At the hybrid DFT (HSE06) level, the cesium vanadium iodide CsVI3 (space group P63/mmc, hexagonal) shows a calculated band gap of 3.6 eV.